| Crystal | Space group | Functional | Result |
|---|---|---|---|
| CuNb2P | P21/m, no. 11 | DFT-r2SCAN | Nb 4d orbital occupancy per atom 4.4; centroid of the occupied Nb 4d PDOS (EF = 0) -2.70 eV; Cu 3d orbital occupancy per atom 9.5; centroid of the occupied Cu 3d PDOS (EF = 0) -4.23 eV; P 3p orbital occupancy per atom 3.7; centroid of the occupied P 3p PDOS (EF = 0) -5.27 eV |
| C12H15ClO3 | P21, no. 4 | r2SCAN+rVV10 | C 2p orbital occupancy per atom 2.8; VBM-referenced center of mass of the occupied C 2p partial DOS -4.33 eV; H 1s orbital occupancy per atom 0.7; VBM-referenced center of mass of the occupied H 1s partial DOS -4.75 eV; O 2p orbital occupancy per atom 4.6; VBM-referenced center of mass of the occupied O 2p partial DOS -3.66 eV |
| Zn4MgSc2Y | R-3m, no. 166 | DFT-r2SCAN | Y 4d orbital occupancy per atom 2.8; centroid of the occupied Y 4d PDOS (EF = 0) -1.82 eV; Sc 3d orbital occupancy per atom 2.2; centroid of the occupied Sc 3d PDOS (EF = 0) -1.53 eV; Zn 3d orbital occupancy per atom 9.9; centroid of the occupied Zn 3d PDOS (EF = 0) -7.33 eV |
| SnTiSc2C | P4/mmm, no. 123 | DFT-r2SCAN | Sn 5p orbital occupancy per atom 3.3; centroid of the occupied Sn 5p PDOS (EF = 0) -2.91 eV; C 2p orbital occupancy per atom 3.5; centroid of the occupied C 2p PDOS (EF = 0) -3.25 eV |